Relaxed structures from a DFT study of these cases:
- C on O's site with added H near the interface of amorphous HfO2 on amorphous InGa3Zn2O8
- C on O's site near the interface of amorphous HfO2 on amorphous InGa3Zn2O8

They can include metastable forms and reference structures, such as a clean host or a free molecule. Learned potentials proposed many of the starting structures, and made any amorphous part.

A periodic cell (Ga30Hf40In10O160Zn20), relaxed in r2SCAN:
260
Lattice="11 0 0 0 11 0 0 0 25.96" pbc="T T T"
Ga 0.915 4.879 0.236
O 0.662 1.428 0.482
Ga 1.925 9.318 0.587
O 4.623 5.673 0.702
O 4.496 10.921 0.652
O 0.677 7.976 0.774
O 3.571 8.408 0.918
Zn 4.928 1.839 0.993
In 9.7 2.428 1.047
O 10.341 5.816 0.977
O 7.701 9.93 1.319
O 1.957 5.604 1.657
O 7.312 5.822 1.701
Zn 7.353 0.815 1.769
Zn 7.189 7.927 1.828
In 9.825 9.827 1.845
O 1.072 10.355 1.879
O 3.29 1.97 2.083
O 6.351 2.621 2.129
Zn 5.834 4.549 2.076
Ga 4.672 9.774 2.144
Ga 1.495 1.342 2.167
Ga 0.611 6.816 2.305
O 9.16 7.777 2.319
Zn 2.819 3.853 2.369
O 9.394 0.861 2.451
In 3.608 6.801 2.503
O 0.945 3.206 2.574
O 9.007 3.67 2.572
Ga 9.02 5.538 2.582
O 5.429 8.105 2.867
O 5.854 0.088 3.059
O 1.796 7.887 3.232
O 4.264 4.757 3.344
O 3.386 10.192 3.383
O 10.722 5.805 3.59
Zn 4.073 1.013 3.728
Zn 7.653 2.838 3.663
Ga 1.521 9.736 3.677
O 1.245 0.789 3.998
O 10.412 9.663 3.954
Ga 0.503 4.19 4.099
O 8.264 6.022 4.314
In 10.176 0.836 4.485
In 9.211 7.935 4.5
Ga 6.862 10.717 4.542
O 3.81 6.896 4.687
O 7.307 8.962 4.724
Ga 5.703 7.901 4.787
O 8.136 1.078 4.91
O 10.528 3.002 5.125
O 3.631 2.063 5.232
O 6.824 3.486 5.243
Ga 3.766 5.04 5.19
O 1.914 4.719 5.272
O 1.785 9.51 5.539
Ga 7.348 5.173 5.649
Ga 2.977 8.172 5.726
O 6.07 6.473 5.856
O 5.966 0.466 5.985
In 1.915 1.192 6.058
O 4.681 8.909 6.062
Zn 5.198 2.691 6.175
O 10.059 7.821 6.373
O 10.896 0.283 6.482
Zn 0.18 9.324 6.652
Ga 7.618 1.366 6.754
O 4.461 4.408 6.812
Ga 10.497 3.5 6.897
Zn 1.546 5.52 7.092
Ga 4.867 10.437 7.05
O 2.425 7.273 7.22
O 10.649 5.241 7.341
O 3.208 0.167 7.445
O 7.92 5.335 7.488
O 9.081 2.487 7.568
O 8.515 0.004 7.738
O 0.786 2.32 7.679
Ga 9.333 6.705 7.659
O 6.393 2.329 7.791
Zn 6.274 6.778 7.768
O 7.765 7.927 8.01
Ga 10.178 0.941 8.136
Ga 7.596 9.63 8.543
O 0.699 9.613 8.585
O 5.89 10.345 8.564
Ga 4.355 4.4 8.742
O 2.458 4.777 8.724
Ga 3.261 7.384 8.847
In 7.708 3.633 8.912
O 4.794 6.365 8.938
Ga 2.333 10.458 8.893
Zn 2.033 2.718 9.064
Zn 5.65 1.263 9.336
O 4.02 2.615 9.4
O 10.066 7.135 9.365
O 3.501 9.136 9.466
Ga 0.444 8.26 9.818
O 6.037 4.349 10.044
O 1.832 7.067 9.961
O 2.006 0.767 10.114
O 10.044 1.049 10.072
O 9.279 4.152 10.205
O 8.216 9.809 10.343
O 7.273 1.994 10.443
Ga 1.817 5.29 10.495
Ga 9.521 5.907 10.68
O 1.424 3.459 10.799
O 5.851 8.209 10.847
Ga 8.367 0.596 10.901
Ga 4.599 9.555 10.927
O 5.006 0.325 10.981
O 7.91 6.651 11.023
In 5.706 6.117 11.106
Zn 0.577 0.139 11.293
O 3.575 5.405 11.306
In 3.528 1.732 11.366
In 10.483 2.938 11.413
Ga 7.615 8.408 11.396
O 0.653 9.204 11.409
O 0.087 5.753 11.645
Zn 6.435 3.195 11.824
O 4.056 9.092 12.635
O 8.134 0.429 12.717
O 10.956 1.32 12.674
O 4.598 3.102 12.665
Ga 3.365 4.47 12.838
O 2.584 0.765 12.948
Ga 0.805 8.229 12.963
O 1.893 6.689 13.133
O 6.32 5.504 13.245
O 7.474 8.686 13.216
O 1.763 3.727 13.439
O 10.039 3.799 13.353
O 7.753 5.643 13.547
O 10.055 8.267 13.478
Zn 9.14 9.923 13.593
O 7.201 3.087 13.668
Hf 0.446 5.268 13.653
Zn 5.642 8.85 13.663
Zn 3.127 10.191 13.858
Hf 1.336 1.778 14.142
O 3.977 5.248 14.405
Zn 8.507 7.314 14.362
Hf 7.329 1.064 14.474
O 1.784 8.737 14.469
Hf 8.659 4.159 14.834
Hf 5.419 3.893 14.931
Hf 3.043 7.05 14.924
O 5.52 1.874 14.983
O 9.946 5.851 14.956
O 0.619 0.12 15.246
O 4.905 7.894 15.17
O 6.01 10.468 15.211
O 8.769 10.773 15.293
O 2.941 1.981 15.444
O 1.5 5.669 15.441
O 8.579 2.253 15.541
O 3.212 10.341 15.763
O 0.443 2.628 15.888
O 6.942 4.776 15.95
O 7.806 7.72 16.243
Hf 4.481 0.762 16.307
Hf 10.043 1.041 16.269
Hf 1.313 9.536 16.408
Hf 6.122 8.943 16.581
O 10.812 7.922 16.699
O 4.527 3.655 16.814
Hf 0.066 5.891 16.825
O 2.64 7.776 16.78
O 9.678 4.419 17.029
Hf 2.155 2.898 17.082
O 10.428 10.391 17.488
O 6.048 1.241 17.639
Hf 6.923 5.99 17.62
O 5.462 7.333 17.772
Hf 9.176 8.603 17.752
O 1.554 4.648 17.911
O 7.535 9.787 17.946
O 4.892 9.884 17.93
O 3.507 1.639 17.989
O 9.471 1.728 18.089
O 2.147 10.035 18.131
O 1.049 1.913 18.516
Hf 3.575 8.194 18.525
Hf 5.327 2.901 18.657
O 8.391 6.899 18.672
Hf 10.361 3.484 18.818
O 6.245 4.684 18.838
O 10.772 5.892 18.905
Hf 6.474 0.079 19.335
O 1.676 7.678 19.269
Hf 10.099 0.254 19.397
Hf 2.742 0.458 19.493
O 3.719 6.276 19.53
O 10.115 8.895 19.53
O 6.953 2.147 19.83
Hf 1.677 5.707 19.844
O 8.874 4.358 19.877
O 4.705 0.944 20.095
O 3.374 9.499 20.227
O 8.342 10.881 20.282
O 4.342 3.486 20.352
O 0.675 3.954 20.417
Hf 9.451 6.276 20.426
O 0.85 10.911 20.389
O 9.952 2.01 20.534
Hf 0.917 8.847 20.696
O 6.194 9.723 20.991
O 2.451 1.741 21.16
Hf 4.572 5.34 21.198
Hf 7.76 3.269 21.278
O 0.29 6.826 21.319
O 8.181 7.595 21.323
Hf 0.605 2.279 21.61
O 6.582 4.906 21.686
O 2.56 5.601 21.711
Hf 4.447 9.083 21.948
Hf 8.139 9.552 21.854
Hf 4.319 2.043 21.995
O 5.282 7.16 21.973
O 10.3 9.482 22.013
O 2.309 8.442 22.227
O 9.008 5.329 22.26
O 6.308 2.197 22.497
O 4.26 0.01 22.564
O 4.224 4.004 22.87
Hf 7.22 6.568 22.853
O 8.76 2.748 23.005
Hf 1.651 6.755 23.123
O 0.53 3.468 23.203
O 0.474 0.923 23.315
O 7.234 8.594 23.478
O 8.687 10.693 23.533
Hf 10.682 10.149 23.83
Hf 9.672 4.365 23.937
O 0.348 8.202 24.014
O 3.231 1.762 24.089
O 4.358 8.937 24.071
Hf 7.188 2.134 24.396
O 5.875 5.885 24.404
O 3.183 6.34 24.374
O 0.35 5.783 24.521
O 8.639 6.376 24.545
O 6.142 0.271 24.621
Hf 3.977 10.892 24.604
Hf 1.327 2.196 24.727
Hf 4.204 4.429 24.805
O 1.997 10.32 25.015
O 8.1 3.846 25.155
Hf 7.51 9.899 25.172
O 5.495 2.959 25.363
Hf 10.222 7.333 25.446
Hf 4.715 7.42 25.365
O 9.618 9.359 25.548
O 10.729 3.514 25.569
O 2.391 3.841 25.559
Zn 7.282 5.48 25.791
O 8.266 1.19 25.875
O 6.44 8.228 25.935
